At the r2SCAN meta-GGA level, ZnLaAs (P3m1, No. 156) (on the lattice of LaAuAs) shows a density of states within about 0.2 eV of the Fermi energy of 0.114 states/eV per atom. At the HSE06 hybrid DFT level, ZrCu2P2 (P-3m1, No. 164) (+4.5% uniaxial strain along [0001], other dimensions held) shows a density of states within about 0.2 eV of the Fermi energy of 0.101 states/eV per atom, a ΔE vs. the undeformed cell of 20.74 meV per atom and an axial stress under uniaxial loading (tensile positive) of 9.043 GPa. According to DFT (PBEsol), Bi2Pb4O (I4/mmm, No. 139) (on the lattice of Ca4Bi2O) has a density of states within about 0.2 eV of the Fermi energy of 0.253 states/eV per atom. At the DFT (PBEsol) level, SnHfSc2C (P4/mmm, No. 123) shows a density of states within about 0.2 eV of the Fermi energy of 0.515 states/eV per atom, a Hill shear modulus of 88.34 GPa, a Hill Young's modulus E_H of 214.3 GPa, an elastic constant C11 of 248.7 GPa, an elastic constant C12 of 47.99 GPa and an elastic constant C13 of 57.23 GPa. According to WC, L12 PtNi3 (Pm-3m) (+2% biaxial strain in the (110) plane) has a density of states within about 0.2 eV of the Fermi energy of 1.673 states/eV per atom, an average Fermi velocity of 2.452 10⁵ m/s, a near-E_F spin polarization of -64.47 % and a maximum local spin moment of 0.719 μ_B. At the r2SCAN meta-GGA level, NiAs-type BiRh shows a density of states within about 0.2 eV of the Fermi energy of 0.575 states/eV per atom and an average Fermi velocity of 6.791 10⁵ m/s. According to SG4, AlHf2Si2 (Immm, No. 71) (-0.8% biaxial strain in the (010) plane) has a density of states within about 0.2 eV of the Fermi energy of 0.396 states/eV per atom, a ΔE vs. the undeformed cell of 1.862 meV per atom and an average in-plane normal stress (+ tensile, − compressive) of -2.197 GPa. According to HSE06 hybrid DFT, Ti3NbSb2P2 (P3m1, No. 156) (+3% uniaxial strain along [0001], other dimensions held) has a density of states within about 0.2 eV of the Fermi energy of 0.338 states/eV per atom, a ΔE vs. the undeformed cell of 10.27 meV per atom and an axial stress under uniaxial loading (tensile positive) of 5.986 GPa. At the r2SCAN meta-GGA level, SnAu (R-3m, No. 166) shows a density of states within about 0.2 eV of the Fermi energy of 0.415 states/eV per atom, an average Fermi velocity of 13.96 10⁵ m/s and an energy difference ΔE with respect to the P63/mmc phase of 38.26 meV per atom. At the HSE06 hybrid DFT level, Au8WNb (Cmmm, No. 65) shows a density of states within about 0.2 eV of the Fermi energy of 0.357 states/eV per atom. At the LDA (VWN) level, TaNb (Cmmm) shows a density of states within about 0.2 eV of the Fermi energy of 1.424 states/eV per atom and an average Fermi velocity of 5.375 10⁵ m/s. At the DFT (PBEsol) level, Hf2CO (P4/nmm, No. 129) (on the lattice of Hf2CN) shows a density of states within about 0.2 eV of the Fermi energy of 0.333 states/eV per atom.